Simulation summary

crystal	space group	system	theory	result
Br2Li4Se2Sr	P4/mmm	under uniaxial strain of +1.5% in the [110] direction, other dimensions fixed	PW91	electron band mass 0.44 m0
Rb2NiTe2	Immm	-2% uniaxial strain along [010]	AM05	E_strain 1.103 meV/atom; uniaxial stress (+ tensile, − compressive) -0.545 GPa